Computed values

Calculations on Pb at the Cu position in LaCuO<sub>3</sub> in No. 167 (1 out of 8) with DFT-PBEsol (remark: doubtful) yield a substitution energy of 0.39 eV. Calculations on L12 PtNi<sub>3</sub> (111) in No. 221 (8.3 Å thick film) with hybrid DFT (HSE06) (remark: doubtful) yield a net magnetic moment of 0.90 μB/atom. With hybrid DFT (HSE06), we obtain for A-type Y<sub>2</sub>O<sub>3</sub> (10-11) (22.1 Å thick film) a mean distance to the nearest neighbour of 2.206 Å, a distance between the film's outermost nuclei of 21.07 Å and a shortest distance between two atoms of 2.023 Å. Calculations on RhIn<sub>2</sub>S<sub>4</sub> in No. 74 with hybrid DFT (HSE06) yield a density of states within about 0.4 eV of the Fermi level of 0.222 states/eV per atom. Calculations on a neutral Cu-on-Pt antisite in WPt<sub>4</sub>Cu<sub>3</sub> in No. 12 (32-atom supercell, referenced to the pure elements) with rev-vdW-DF2 (remark: doubtful: it includes the strain energy of another functional's geometry) yield a formation energy of 0.66 eV. Calculations on Bi<sub>4</sub>STe<sub>5</sub> in No. 1 with r2SCAN+D3(BJ) yield a computed widest gap near the Fermi level of 0.725 eV and a computed gap between filled and empty levels of 0.725 eV. Calculations on Mg<sub>2</sub>Cd<sub>3</sub>SSe<sub>4</sub> (11-20) in No. 160 (6.3 Å thick film) with DFT (r2SCAN) yield a surface energy of 0.46 J/m2. With EV93, we obtain for Sc<sub>4</sub>O (110) in No. 64 (11.2 Å thick film) a density of states within about 0.2 eV of the Fermi level of 1.503 states/eV per atom. Calculations on KNa<sub>2</sub>Sb (110) in No. 225 (8.2 Å thick film) with DFT-PBEsol yield an electron affinity of 3.11 eV. Experiment gives KNa2Sb (Fm-3m) an electron affinity of 1 eV. Calculations on the (11-20) surface of BaCo2F6 in P-31m (10.6 Å film) with PET-OMat-S (machine-learned potential) yield a surface energy of 0.47 J/m2. With r2SCAN+rVV10, we obtain for a neutral O vacancy (site 2 of 8) in Al2TaNbO8 in Cm (36-atom cell, from the pure elements) (remark: doubtful: it includes the strain energy of another functional's geometry) a formation energy of 6.54 eV. With hybrid DFT (HSE06), we obtain for InAlPSb (010) in No. 9 (12.7 Å thick film) an electron affinity of 3.84 eV. With DFT (r2SCAN), we obtain for MoRuNi (010) in No. 11 (10.6 Å thick film) a mean distance to the nearest neighbour of 2.526 Å, a distance between the film's outermost nuclei of 8.362 Å and a shortest distance between two atoms of 2.475 Å. Calculations on a free-standing 2D crystal of RhAlCl<sub>6</sub> with GAM yield an electron affinity of 4.97 eV. Calculations on S at the Te position (next to 6 Bi) in SnGeBi<sub>2</sub>Te<sub>5</sub> in No. 160 (1 out of 20) with r2SCAN+rVV10 yield a lattice constant a of 4.303 Å, a lattice constant c of 54.79 Å, a mean distance from the doped site to its 6 nearest neighbours of 3.101 Å and a change in volume per atom of -1.409 %. With HISS, we obtain for the (001) surface of Ba2CuP2O8 in C2/m (13.2 Å film) (remark: not the ground state) an electron affinity of 2.64 eV. With PET-OMat-S (machine-learned potential), we obtain for Zn at the Si position in NbSiSe in No. 129 (1 out of 8) (remark: doubtful: it includes the strain energy of another functional's geometry) a substitution energy of 0.61 eV. With DFT (r2SCAN), we obtain for In at the Ag position in AgGa<sub>2</sub>Se<sub>4</sub> in No. 111 (1 out of 4) a lattice constant a of 5.411 Å, a lattice constant c of 6.138 Å, a mean distance from the doped site to its 4 nearest neighbours of 2.612 Å and a change in volume per atom of 0.770 %. Calculations on Zr at the Lu position in LuCo<sub>3</sub>B<sub>2</sub> in No. 191 (1 out of 6) with OFR2 yield a density of states within about 0.4 eV of the Fermi level of 0.568 states/eV per atom. Calculations on In substituting for Al in Ga4AlAsSb4 in R3m (1 in 4) with DFT (r2SCAN) yield a density of states within about 0.4 eV of the Fermi level of 0.046 states/eV per atom. With optPBE-vdW, we obtain for CaNi<sub>2</sub>P<sub>4</sub> in No. 70 a density of states within about 0.4 eV of the Fermi level of 0.391 states/eV per atom. With TM, we obtain for a neutral Pt-site vacancy (site 4 of 4) in YPt<sub>9</sub>Ga<sub>2</sub> in No. 123 (24-atom supercell) a density of states within about 0.4 eV of the Fermi level of 0.578 states/eV per atom. Calculations on ZrIr<sub>2</sub>In in No. 123 with BEEF-vdW yield a density of states within about 0.4 eV of the Fermi level of 0.406 states/eV per atom. Calculations on a neutral Co-on-Sb antisite (next to 1 Au, 1 Co and 2 Sb) in Co<sub>3</sub>AuSb<sub>12</sub> in No. 148 (32-atom supercell, referenced to the pure elements) with DFT-PBEsol yield a formation energy of 2.02 eV.